| Formula | Method | Remark | E_seg relative to the most stable bulk Rh site (negative = bound) [eV] |
|---|---|---|---|
| Sn diffusion along the Σ9 (221)[1-10] symmetric tilt grain boundary in fcc Rh | PBEsol | the same calculation in r2SCAN missed its lab check | -0.29 |